We ran HSE on $\mathrm{Al_{Zr}}$ in ordered Hf$_{0.5}$Zr$_{0.5}$O$_2$ [Pc, no. 7] (polar orthorhombic phase, Hf and Zr in alternate (001) planes, charge +1, spin 1, about C1 symmetry) (remark: a lower, rearranged state exists) and found that its total spin population on the Al atoms is -0.01 electrons, its total spin population on the Hf atoms is -0.03 electrons, its total spin population on the O atoms is 2.06 electrons and its total spin population on the Zr atoms is -0.01 electrons.
When the reaction SiFI* → SiI* + F* on Si/Ti-terminated C54-TiSi2(131) (axes a < b < c) is calculated with r2SCAN+rVV10//rev-vdW-DF2 (remark: the same calculation in rev-vdW-DF2 missed its lab check), the forward barrier E$_a$,fwd, referenced to the adsorbed reactant is 0.18 eV.
When an In atom (bonded to 6 O; 2.97 Å from the defect) at interstitial H (charge -1; as H on metal; nearest metals In at 1.9 Å, In at 1.9 Å, In at 2.4 Å, Zn at 2.7 Å and In at 3.0 Å) in amorphous In-Ga-Zn oxide (In:Ga:Zn = 10:1:1) is calculated with r²SCAN (remark: such values missed their lab check, which had only other elements; a learned potential made the glass; usually not the lowest form at this charge), the ¹¹⁵In quadrupolar coupling constant C_Q is 154 MHz and the electric field gradient asymmetry parameter is 0.35.
We ran GGA-PBEsol on the band of the C-H stretch of CH3 bonded to N (one mode per cell) at the reacting site after the step O-H* + SiMe3(NMe2) → O-SiMe2(NMe2)* + CH4 on amorphous SiO$_2$ slab bearing 4.1 OH per square nanometer of surface (slab model with a cell area of 1.5 nm²) (remark: not checked against measurements; one small patch, and a learned potential made the glass; the product may have lower forms) and found that its I$_{IR}$ per cell (E ⊥ surface) is 0.0 km/mol.
When a $\mathrm{Li_{Zn}}$-$\mathrm{Si_{Ga}}$ pair in ZnGaInO$_4$ [P2/m, no. 10] (Ga and Zn arranged in rows, defect of C1 symmetry in the 0 charge state) is calculated with PBEsol at r2SCAN's lattice, the mean Si–O distance (defect Si to 4 O neighbours) is 1.680 Å.
When the reaction Ru(CH2CHCHCH2)(PhEt)(g) + 2 (CH3)3CNH2(g) → Ru(s) + 9 C2H4(g) + 2 HCN(g) (PhEt: ethylbenzene) is calculated with r2SCAN+rVV10//rev-vdW-DF2 (remark: this method missed its lab check, putting depositions too far uphill), the electronic energy change of the reaction, ΔE is 10.25 eV, the free energy change of the reaction at 200 °C, 1 bar of each gas is 3.07 eV, the free energy change of the reaction at 300 °C, 1 bar of each gas is 1.74 eV and the free energy change of the reaction at 400 °C, 1 bar of each gas is 0.43 eV.
When the decomposition of Al(N(CH$_3$)$_2$)2* to Al(N(CH$_3$)$_2$)* and N(CH$_3$)$_2$* on the Al/Ni-terminated (110) surface of NiAl is calculated with r2SCAN+rVV10//rev-vdW-DF2 (remark: the same calculation in rev-vdW-DF2 missed its lab check), the forward barrier E$_a$,fwd, referenced to the adsorbed reactant is 1.10 eV.
We ran detailed balance with unit sticking on rev-vdW-DF2 on cyclo[CH2CH2CH2CH2CH2] adsorbed on Cu(111) (remark: this method missed its lab check on binding energies) and found that its log10 of the desorption rate constant in s⁻¹ at 200 °C is 11.1, its log10 of the desorption rate constant in s⁻¹ at 300 °C is 11.8 and its log10 of the desorption rate constant in s⁻¹ at 400 °C is 12.3.
We ran r2SCAN-D4//PBE0-D3(BJ) on the gas-phase reaction ZnMe(NEt2) → ZnHMe + EtN=CHMe (remark: not checked against measurements) and found that its H$_{TS}$ − H$_{reactants}$ at 298 K, single step is 155.8 kJ/mol.
We ran ωB97M-V/SMD//B3LYP-D4 on the aqueous cleavage of the Si-O bond of Si(CH3)-O at a corner of the cage Si4O6, whose other corners bear H (a cluster model of a low-k organosilicate) by OH⁻ (3 extra explicit H2O, [etchant] = 1 M, associative pathway) (remark: this method missed its lab check) and found that its electronic energy ΔE of the prereaction complex referenced to the free reactants is -25.8 kJ/mol, its TS1 electronic energy relative to the free reactants (Si-O bond forms) is -14.1 kJ/mol, its electronic energy of the adduct intermediate relative to the separated reactants is -75.4 kJ/mol, its E$_{el}$(TS2, Si–O cleavage) − E$_{el}$(separated reactants) is -73.6 kJ/mol and its E$_{el}$(product complex) − E$_{el}$(separated reactants) is -149.6 kJ/mol.
When Au on Si's site next to N on Si's site in diamond cubic Si [Fd-3m] (charge 0, spin 1, about C3v symmetry, nucleus: Si with 3 Si at 2.34 Å and 1 Au at 2.41 Å, 2.41 Å from the atom with the most spin, mean of 3 alike) is calculated with DD-PBE0 on HSE06 geometries (remark: the ground state is unsure; the isotropic part lacks core polarization), the isotropic HFCC of ²⁹Si is -42.9 MHz and the anisotropic HF interaction constant b for ²⁹Si (defined by A∥ = a + 2b) is -14.0 MHz.
We ran rev-vdW-DF2//r2SCAN+rVV10 on the etch step *TiCl + *Cl → TiCl2(g) (the Ti is an adatom, and takes Cl from the terrace) on Ti(0001) + 0.8 Cl nm⁻² (terrace) (in-plane supercell area: 1.19 nm2) (remark: not checked against measurements; its electronic state is in doubt; r2SCAN+rVV10's magnetism here may be an artefact) and found that its surface reaction energy before product desorption is 0.15 eV and its reaction energy with the product kept adsorbed in its lowest-energy geometry found is -0.04 eV.
We ran HSE on $\mathrm{Ru_{Al}}$ in rhombohedral AlF$_3$ and found that its zero-phonon line energy E$_{ZPL}$ for capture of a hole by the defect with charge -1 is 6.76 eV, its structural relaxation energy after a defect of charge -1 captures a hole is 1.24 eV, its ⟨ħω⟩ (h⁺ capture, initial q = -1) is 84 meV, its lower bound on the Huang–Rhys factor S for hole capture in charge state -1 is 14.7, its crossing-point barrier for nonradiative multiphonon hole capture by the center in charge state -1 is 6.14 eV and its peak emission energy E$_{em}$ for hole capture at charge -1 (if radiative) is 5.52 eV.
We ran rev-vdW-DF2 on the surface dissociation step CH$_3$CHCH* + * → CH$_3$CCH* + H* on Al/Ir-terminated IrAl(110) (remark: this method missed its lab check) and found that its forward barrier E$_a$,fwd, referenced to the adsorbed reactant is 0.49 eV.
We ran r2SCAN + Boltzmann transport with a constant relaxation time on costibite (CoSbS) (r2SCAN-relaxed structure, a < b < c) (remark: this method missed its lab check on Hall coefficients for a constant mean free path; its Fermi surface is small, so slight doping could change this greatly; it has a gap, or nearly one, in some functional, so may be no metal; a component's sign depends on the scattering that is assumed) and found that its ordinary R$_H$ at 295 K (H ∥ a, low-field limit, negative if electron-like) is 63.8 ×10⁻¹⁰ m³/C, its ordinary R$_H$ at 295 K (H ∥ b, low-field limit, negative if electron-like) is 363 ×10⁻¹⁰ m³/C, its weak-field ordinary Hall constant at 295 K for a c-axis field (positive if hole-like) is 291 ×10⁻¹⁰ m³/C and its directionally averaged low-field Hall coefficient R$_0$ at T = 295 K is 240 ×10⁻¹⁰ m³/C.
When a Si atom (in C2H9N2Si; bonded to H and 2 N, and to N of the surface) of the adsorbed product of the step N-SiH(NMe2)2* + NH3 → N-SiH(NH2)(NMe2)* + HNMe2 (earlier: SiH(NMe2)3 binds at N-H and loses NMe2 as HNMe2) on β-Si3N4(0001) with 6.0 NH2 and 6.0 NH per nm² (coverage 0.67 per nm²) is calculated with HSE06 ΔSCF on r2SCAN+rVV10 geometries (remark: its lab check passed, but had no case like this; the product may have lower forms), the Si 2p3/2 core ionization energy (relative to the vacuum level of the surface with no adsorbate, calibrated using one experimental peak) is 105.12 eV and the silicon 2p3/2 core-electron binding energy shift (ΔCEBE) from the same level in the substrate is 0.44 eV.
When the gas-phase reaction Zr(NMe2)3(SH) → Zr(NMe2)3 + SH is calculated with ωB97M-V//PBE0-D3(BJ) (remark: not checked against measurements), the bond dissociation energy at 298 K (as an enthalpy) is 405.7 kJ/mol, the G(products) − G(reactants) at 298 K and 1 bar is 364 kJ/mol, the G(products) − G(reactants) at 500 K and 1 bar is 334 kJ/mol and the G(products) − G(reactants) at 700 K and 1 bar is 305 kJ/mol.
We ran transition-state theory with Eckart tunneling on ωB97M-V//ωB97X-D3(BJ) on the protonolysis reaction TaF5 + (CH3)2NNH2 → Ta(CH3N(CH3)NH)F4 + HF in the gas phase (remark: this method missed its lab check on rates; the pair may be trapped as a complex) and found that its log₁₀ reaction probability per collision (100 °C, high-pressure limit) is -6.2, its log₁₀ reaction probability per collision (200 °C, high-pressure limit) is -6.2, its log₁₀ reaction probability per collision (300 °C, high-pressure limit) is -6.1 and its log₁₀ reaction probability per collision (400 °C, high-pressure limit) is -6.0.
We ran BEEF-vdW + harmonic transition-state theory on rescaled rev-vdW-DF2 geometries and vibrations on outward H diffusion at the Si-terminated (112) surface of tetragonal MoSi$_2$ (1.2 H atoms per nm², from the lowest-energy site 2.15–4.3 Å below the surface to the lowest-energy site up to 2.15 Å below it, without tunneling) (remark: not checked against measurements) and found that its decimal logarithm of the rate constant k in reciprocal seconds at 200 °C is 12.7, its decimal logarithm of the rate constant k in reciprocal seconds at 300 °C is 12.8 and its decimal logarithm of the rate constant k in reciprocal seconds at 400 °C is 12.9.
When wz-GaN with a cation-site Y concentration of 33.3% ((0001) film, in-plane biaxial strain -1%, a single quasi-random Ga$_{32}$Y$_{16}$N$_{48}$ configuration) is calculated with r2SCAN+rVV10, the mass per unit volume is 5.703 g cm⁻³, the effective polar phonon frequency perpendicular to the c axis is 489 cm^-1 and the effective frequency of polar phonons polarized along c is 416 cm^-1.
When an N vacancy near the interface of Si3N4 on the polar faces of GaN (1.4 Å into the amorphous Si3N4 from interface 2, the N face, (000-1), of GaN against Si3N4, total charge +1, reaction: the N vacancy + H2 → 2 H on its cations) is calculated with HSE (remark: one path at one site in one model; the bonds that change differ from those named; the reactants have a lower arrangement; not checked against measurements), the forward barrier height is 0.81 eV and the energy difference between final and initial states, E$_f$ − E$_i$ is -0.36 eV.
When the reaction CCO* → CO* + C* on Mo(111) is calculated with harmonic transition-state theory on rev-vdW-DF2 (remark: this method missed its lab check on barriers), the log10 k$_{fwd}$ (s⁻¹) at 200 °C is 5.8, the log10 k$_{fwd}$ (s⁻¹) at 300 °C is 7.1, the log10 k$_{fwd}$ (s⁻¹) at 400 °C is 8.0 and the log10 of the site-normalized backward rate constant in s⁻¹ at unit coverages, 300 °C is 11.2.
We ran HSE on an O vacancy with added N near the interface of amorphous Al2O3 on bixbyite In2O3(001) (5.2 Å into the amorphous Al2O3 from interface 1) (remark: one site in one model) and found that its total spin moment in charge state 0 is 1 μ_B, its distance from the N atom to its nearest bonded neighbor, Al, in the 0 charge state is 1.865 Å, its intrinsic atomic orbital (IAO) partial charge of N in charge state 0 is -0.75 e and its max. Hirshfeld spin per atom (N, q = 0) is 0.75 μ_B.
When the reaction Ta(NH)Br3* → TaBr3* + NH* on N-terminated ε-TaN(10-11) is calculated with RPBE//rev-vdW-DF2 (remark: the saddle has no imaginary mode on a rigid slab; the barrier may be too low, as DFT didn't follow the whole path), the forward barrier E$_a$,fwd, referenced to the adsorbed reactant is 0.40 eV.
We ran ωB97M-V/SMD//B3LYP-D4 on acidic B–O hydrolysis by H$_3$O⁺(aq) in borosilicate glass modeled as the B(OH)$_2$–OSi(OH)$_3$ cluster (no further explicit waters, etchant at 1 mol/L, associative path) (remark: this method missed its lab check; in ωB97M-V/SMD it lies below a neighboring minimum, so is no barrier from that side; with so few waters the separated reactants lie too high, so the etchant seems too reactive) and found that its Gibbs free energy of TS2 (B–O bond cleavage) relative to the separated reactants at 25 °C is 51.7 kJ/mol.
We ran HISS + one-dimensional multiphonon theory with HSE06 coupling on $\mathrm{Cu_{Ge}}$ in Ge-I (total magnetic moment 1 μB for q = -2 and 0 μB for q = -3) (remark: such values missed their lab check badly, and real capture can be far faster) and found that its direct multiphonon-emission cross section for conduction-band electron capture at 300 K, q = -2 is 2.1e-19 cm².
We ran PBEsol + Boltzmann transport on L12 Rh$_3$Zr (remark: the same calculation in r2SCAN missed its lab check) and found that its electron-phonon resistivity ρ$_e$-ph at T = 295 K is 11.3 μΩ·cm, its electron-phonon resistivity ρ$_e$-ph at T = 373 K is 14.5 μΩ·cm and its electron-phonon resistivity ρ$_e$-ph at T = 673 K is 26.0 μΩ·cm.
When H⁺ fragment ion production via e⁻ + VH$_2$ → VH + H⁺ + 2e⁻ in the gas phase is calculated with CCSD(T)//ωB97X-D3(BJ) (remark: not checked against measurements), the 0 K thermochemical threshold energy is 16.15 eV.
We ran ωB97M-V//ωB97X-D3(BJ) on the gas-phase dissociation BCl(OH2)⁺ → B(OH2)⁺ + Cl (remark: not checked against measurements) and found that its reaction energy for dissociation at 0 K is 3.92 eV.
When a $\mathrm{Si_{Zr}}$-$\mathrm{O_{i}}$ pair in monoclinic ZrO$_2$ (charge 0, at a 3-fold site of O, C1 symmetry, local vibrational mode: the 2nd highest of 2, mainly a stretch of O-Si) is calculated with r²SCAN (remark: its lab check passed, but had no case like this; the structure may be metastable in r2SCAN), the harmonic frequency is 907 cm^-1, the harmonic vibrational frequency with ¹⁸O substituted for ¹⁶O at the defect O atom is 904 cm^-1, the harmonic frequency with the defect's ²⁸Si replaced by ³⁰Si is 902 cm^-1 and the harmonic wavenumber after ¹⁶O → ¹⁸O isotopic substitution of one oxygen atom 1.66 Å from the defect's silicon is 870 cm^-1.
We ran r2SCAN on HSE06 geometries on a $\mathrm{Cl_{C}}$-$\mathrm{V_{Si}}$ pair in 4H-SiC (4H polytype, charge +1, spin 1, on the hexagonal site of Si and the quasi-cubic site of C, about Cs symmetry, nucleus: Si with 4 C at 1.82 to 1.91 Å, 4.52 Å from the atom with the most spin) and found that its Voronoi spin population of the atom is 0.013 electrons.
When wurtzite Al$_{0.67}$Sc$_{0.33}$N carrying Mg on the cation sublattice at 2.08% site occupancy and O on the anion sublattice at 2.08% site occupancy (zero stress, one Al$_{31}$Sc$_{16}$MgN$_{47}$O SQS supercell, best unconstrained minimum-energy path found for switching 48 f.u.) is calculated with HSE06 on r2SCAN+rVV10 geometries (remark: not checked against measurements), the polarization reversal barrier is 62.3 meV per formula unit.